{"formula": "CaNi3Si2", "sg": "P6/mmm", "case": "substitutional Zn on the Si site, 1 out of 12", "xc": "BEEF-vdW", "density of states within about 0.4 eV of the Fermi level [states/eV per atom]": 0.547}
{"formula": "NbSn5", "sg": "Pmma", "case": "neutral Nb antisite on the Sn site (10-fold site), 24-atom supercell", "xc": "HSE12s", "density of states within about 0.4 eV of the Fermi level [states/eV per atom]": 0.393}
{"formula": "BaZrIr", "sg": "P4/nmm", "case": "neutral Ba-site vacancy, 24-atom supercell", "xc": "r²SCAN", "density of states within about 0.4 eV of the Fermi level [states/eV per atom]": 0.850}
{"formula": "HfIrCoIn", "sg": "Imm2", "xc": "HSE06", "density of states within about 0.4 eV of the Fermi level [states/eV per atom]": 0.281, "spin polarisation near the Fermi level [%]": 58.39, "largest spin moment on one atom [μB]": 1.662}
{"formula": "CaSn4Se6", "sg": "Cmm2", "xc": "rMS-RPBEl", "density of states within about 0.4 eV of the Fermi level [states/eV per atom]": 0.391}
{"formula": "Rh6B2Sn3Bi2", "sg": "P-62m", "case": "neutral Bi-site vacancy, 26-atom supercell", "xc": "HISS", "density of states within about 0.4 eV of the Fermi level [states/eV per atom]": 0.279}
{"formula": "Pd8AuZn2", "sg": "C2/m", "xc": "HSE06", "density of states within about 0.4 eV of the Fermi level [states/eV per atom]": 0.490}
{"formula": "Y3Pd2Al7", "sg": "R-3m", "case": "substitutional Si on the Al site (6-fold site), 3.57% Si doping", "xc": "HSE06", "density of states within about 0.4 eV of the Fermi level [states/eV per atom]": 0.386}
{"formula": "Mg7Sc", "sg": "I4/mmm", "case": "neutral Mg-on-Sc antisite, 72-atom cell", "xc": "PBEsol", "density of states within about 0.4 eV of the Fermi level [states/eV per atom]": 0.548}
{"formula": "Zr4AlN2", "sg": "Cmcm", "case": "neutral Zr-site vacancy (3-fold site), 28-atom supercell", "xc": "HSE06", "density of states within about 0.4 eV of the Fermi level [states/eV per atom]": 0.297}
{"formula": "La5Cu4P4O4Cl2", "sg": "I4/mmm", "case": "neutral Cl antisite on the Cu site, 38-atom supercell", "xc": "HISS", "remark": "doubtful: the cell, or its vacuum, may be too small for this result", "density of states within about 0.4 eV of the Fermi level [states/eV per atom]": 0.125}
{"formula": "Pd8Zn2Se", "sg": "P4/mmm", "case": "substitutional Br on the Se site, 1 out of 4", "xc": "MS-PBEl", "density of states within about 0.4 eV of the Fermi level [states/eV per atom]": 0.662}